Computed values

Compound, Space group, System, Method, Remark, Result
Zr2Ge, P4/nmm, -, HSE12s, -, mean density of states in a window of roughly ±0.2 eV centred on E_F 0.562 states/eV per atom
Sc2PdAl3, R-3m, -, HSE06, -, mean density of states in a window of roughly ±0.2 eV centred on E_F 0.549 states/eV per atom
O8 P2 Sr1 Zr1, No. 147, -, HSE06, -, bulk modulus K 72 GPa
ordered Ga₀.₅Al₀.₅N, No. 160, -, PET-OMat-S (machine-learned potential), -, wavenumber of the lowest-lying optical phonon at the Brillouin zone centre (negative if imaginary) 116.2 cm^-1
Nb3CuAu2Zn6, Cmmm, -3.6% uniaxial strain along [010], HSE06, without LO-TO splitting, maximum zone-center phonon frequency (no LO-TO splitting) 241 cm^-1
Sc3YAl2N6, P-3m1, -, vdW-DF2, -, formation energy -1.6 eV per atom
ScRuPtSn, I-4m2, -, PET-MAD-S 1.6 (machine-learned potential), -, wavenumber of the lowest-lying optical phonon at the Brillouin zone centre (negative if imaginary) 110.9 cm^-1
B20 RuGe, No. 198, -, WC, without LO-TO splitting, maximum zone-center phonon frequency (no LO-TO splitting) 303 cm^-1
Al2 N7 Sc5, No. 166, -, PBEsol, -, formation energy -1.8 eV per atom
Mo2 W1, No. 2, +3% biaxial strain in the (010) plane, r2SCAN, -, wavenumber of the lowest-lying optical phonon at the Brillouin zone centre (negative if imaginary) 116.2 cm^-1
Nb4 Pd1, No. 69, -, PBEsol, without LO-TO splitting, maximum zone-center phonon frequency (no LO-TO splitting) 214 cm^-1
ordered Zr₀.₂Ti₀.₈C, No. 87, -, GFN1-xTB (tight binding), -, atomic volume 10 Å^3/atom
Ru3 V2 Zn1, No. 123, -, PBEsol, -, mean density of states in a window of roughly ±0.2 eV centred on E_F 0.642 states/eV per atom; G_H 112.2 GPa; E_VRH 292.2 GPa; elastic stiffness c11 400.3 GPa; elastic stiffness c12 197.8 GPa; elastic stiffness c13 167.7 GPa
C3 Lu2 N6, No. 155, -, PBEsol, -, low-frequency dielectric constant 9
LuZr3N4, Pm-3m, -, WC, -, atomic volume 12 Å^3/atom
Cd4 Co1, No. 87, +1.5% biaxial strain in the (001) plane, PET-OMat-S (machine-learned potential), -, E(ε) − E(0) 1.062 meV/atom; half-trace of the in-plane stress tensor (compression negative) 0.512 GPa